DFT results

Formula	Symmetry	System	Method	Remark	Result
K2PbCr2O8	R-3m	neutral vacancy on the O sublattice (V_O) (site 2 of 2), 26-atom supercell	PBEsol	-	total magnetization of the cell 1.993 Bohr magnetons; largest atomic spin magnetic moment 1.036 Bohr magnetons
MgCu2SiS4	I-42m	-	HSE06	-	ΔH_f -0.86 eV/atom
TaRuRhGa	I-4m2	Zn substituting for Ga, 1 in 8	r²SCAN	-	ΔE_sub 0.29 eV
4H-CdBr2	-	isolated sheet, 1L	LDA	-	energy of cleavage 0.14 J/m²
WFeCo2	P4/mmm	Ti substituting for W, 1 in 8	HSE06	-	ΔE_sub -1.45 eV
K2PbZrSe4	P2/m	neutral Se interstitial, 32-atom cell, from the pure elements	HSE06	doubtful: it includes the strain energy of another functional's geometry	energy of formation 1.24 eV
V6Ga2C	-	slab model of the (101) surface, slab thickness of about 9 Å, indexed in the ordered cell, V atoms nearest the surface replaced with W	r²SCAN	-	electron work function 4.31 eV
MgTe	F-43m	Hf substituting for Mg, 1 in 16	HSE06	-	a-axis length 6.477 angstrom; average distance from the impurity site to the 4 nearest atoms 2.853 angstrom; change in cell volume per atom 0.636 %